Simulation summary

Ta at the Ga position in wurtzite GaN (No. 186) (most favourable atomic arrangement for each defect charge) was studied in HSEsol (remark: not checked against measurements), where its minimum principal component of the elastic dipole tensor, charge state +2, Fermi level at the valence band maximum (positive for expansion) equals 2.4 eV, its intermediate principal component of the defect elastic dipole in charge state +2, Fermi energy at the valence-band maximum, positive for a defect that expands the host equals 11.6 eV and its P1 in the +2 charge state for EF = Ev (elastic dipole principal values ordered P1 ≥ P2 ≥ P3, positive for dilatation of the crystal) equals 11.6 eV. Within rev-vdW-DF2, loss of one H atom from adsorbed SiH2OCH3 to the surface, forming SiHOCH3* and H*, on Si-terminated NbSi2(10-12) (remark: the surface itself rearranges) is found to have a d(Si–H) at the transition state for the bond being cleaved of 2.31 Å, an abs(ν_imag) at the TS, rigid slab of 579 cm⁻¹, a net atomic Bader charges summed over the adsorbate in the transition state of -0.93 e and a change in forward activation energy on including zero-point energy of -0.09 eV. The reaction OH* + BuPO3H2 → O2P(OH)Bu* + H2O (BuPO3H2 = butylphosphonic acid) on OH-terminated amorphous Ta2O5 (4.7 OH nm⁻²) (slab cell with a surface area of 1.27 nm²) was studied in r²SCAN+rVV10 (remark: not checked against measurements; one patch of a glass that a learned potential made; the slab has a lower form), where its reaction energy to the adsorbed products, relative to the separated reactants equals -2.24 eV, its overall reaction energy, separated reactants to separated products equals -0.89 eV and its E_des of the gaseous product equals 1.35 eV. perovskite SrTiO3 ((001) film clamped to the lattice of SrNbO3, space group Ima2, pseudocubic axes a ≤ b, single domain at 0 K and fixed strain) was studied in DFT (PBEsol) (remark: the same calculation in r2SCAN+rVV10 missed its lab check; the cell is polar, so this may be a frozen ferroelectric's response; omits the quantum motion that keeps real SrTiO3 non-polar), where its minimum principal static relative permittivity equals 30.3, its intermediate principal static dielectric constant equals 63.2 and its maximum static dielectric eigenvalue ε_max equals 69.7. Within r²SCAN-D4//ωB97X-D3(BJ), the gas-phase dissociative electron attachment e⁻ + MoCpCl → MoCl⁻ + Cp (remark: not checked against measurements; a ground state's spin is unsure) is found to have a thermodynamic threshold energy at 0 K of 2.42 eV. a neutral Ti atom interacting with a neutral La atom in vacuum (lowest state identified, negative values mean the lanthanum end is negative) was studied in scalar-relativistic r²SCAN, where its dipole moment at R = 0.7 Å equals -0.02 D, its dipole moment at R = 0.8 Å equals 1.52 D, its dipole moment at R = 0.9 Å equals 2.84 D, its dipole moment at R = 1 Å equals 3.06 D, its dipole moment at R = 1.1 Å equals 3.16 D and its dipole moment at R = 1.2 Å equals 1.59 D. the gas-phase reaction MoOCl4 + B(OH)(OSiH3)2 → Mo(OB(OSiH3)2)(OH)Cl4 (second reactant: a molecular model of boron's hydroxyl; surface modeled: silica) was studied in ωB97X-D3(BJ), where its q(Mo) (Hirshfeld, reactant 1) equals 0.82 e, its H–O interatomic distance for the bond undergoing reaction in the second reactant equals 0.96 Å and its H–O Mayer bond order in the second reactant (reacting bond) equals 0.91. Within ωB97X-D3(BJ), gaseous GaMe2(OtBu)⁻ (doublet, anion of: (tert-butoxo)dimethylgallium) (remark: the ion is at best metastable) is found to have a Hirshfeld spin population on the tert-butoxide ligand of 0.13.